Computed values

spinel Ni2CoO4 (space group Fd-3m, cubic); r²SCAN+U; crystal density: 5.81 g/cm^3; energy above the lowest-energy combination of other phases: 22 meV/atom; density of states at the Fermi energy: 0.31 per eV per atom